DFT results

Formula	System	Theory	Total spin moment per cell [μB]	Maximum local spin moment [μB]
rocksalt caesium fluoride	neutral missing Cs atom (v_Cs), 32-atom simulation cell	GGA-PBE	1	0.081